Calculated properties

[HSE06 hybrid DFT] SrClBr [R-3m] (remark: without LO-TO splitting): highest phonon wavenumber at q = 0 (without LO–TO splitting) = 170 cm^-1
[r2SCANh] α-LaS₂: calculated min. direct gap = 1.944 eV
[EV93] Na2LiTaS4 [P-42m] (remark: doubtful): electron effective mass m* = 1.87 m_e
[r2SCAN meta-GGA] BaCaAu₂Sb₂ [P-3m1]: lattice parameter a = 4.721 Å, c = 8.759 Å, crystal density = 8.005 g/cm³, average nearest-neighbour interatomic distance = 2.967 Å
[r2SCAN+D4] RbLiCdSeS [C222₁]: electron effective mass m* = 0.24 m_e
[r2SCAN meta-GGA] TiSe2 [P42/mnm] (remark: doubtful): lowest Γ-point phonon frequency excluding acoustic modes (imaginary reported as negative) = 27.06 cm^-1
[DFT (PBEsol)] MgIn₂GeN₄ [I-42m] (remark: doubtful): static εr = 11.6
[SevenNet-l3i5 (machine-learned potential)] Hf₂CSb [P6₃/mmc] (remark: doubtful: it relaxed to a cell whose proportions differ from the given one's by over 8%): Hill shear modulus = 49.25 GPa, modulus of elasticity (Hill average) = 131.9 GPa, C11 = 204.5 GPa, C12 = 95.80 GPa, C13 = 104.5 GPa, C33 = 211.4 GPa